{"formula": "LaPb2TaO6", "sg": "R-3", "case": "ordered, space group R-3, 64% unlike pairs", "xc": "GGA-PBE", "formation energy [eV per atom]": -2.31}
{"formula": "Mg4ZnO5", "sg": "R-3m", "xc": "LAK", "remark": "doubtful: it includes the strain energy of another functional's geometry", "formation energy [eV per atom]": -2.75}
{"formula": "Hf6AlSiC4", "sg": "P-6m2", "xc": "WC", "formation energy [eV per atom]": -0.94}
{"formula": "cubic PbTiO3", "sg": "Pm-3m", "case": "started as Pmmm", "measured": "PbTiO3 (macedonite, P4mm): formation enthalpy = -1198.7 kJ/mol (298.15 K)", "xc": "GGA-PBEsol", "formation energy [eV per atom]": -2.39}
{"formula": "Mg5Zn2O7", "sg": "I4/mmm", "xc": "GGA-PBEsol", "remark": "doubtful: it includes the strain energy of another functional's geometry", "formation energy [eV per atom]": -2.49}
{"formula": "PtCu", "sg": "P-6m2", "xc": "MACE-MPA-0 (machine-learned potential)", "formation energy [eV per atom]": -0.14}
{"formula": "NaLi7O4", "sg": "R-3m", "xc": "GGA-PBE", "formation energy [eV per atom]": -1.51}
{"formula": "Sc4InGaN6", "sg": "Pm", "xc": "MACE-MPA-0 (machine-learned potential)", "formation energy [eV per atom]": -1.24}
{"formula": "21R-SiC", "sg": "R3m", "measured": "SiC (phase not stated): formation enthalpy = -65.3 kJ/mol (298 K, marked uncertain)", "xc": "PET-MAD-S 1.6 (machine-learned potential)", "formation energy [eV per atom]": 0.47}
{"formula": "HgBe5Te6", "sg": "Cm", "xc": "PET-MAD-S 1.6 (machine-learned potential)", "formation energy [eV per atom]": -0.41}
{"formula": "Pb3Ge2Sn", "sg": "P3m1", "xc": "GGA-PBE", "formation energy [eV per atom]": 0.23}
{"formula": "Cs4Si3Te3", "sg": "Fmm2", "xc": "PET-OMAD-S (machine-learned potential)", "formation energy [eV per atom]": -0.37}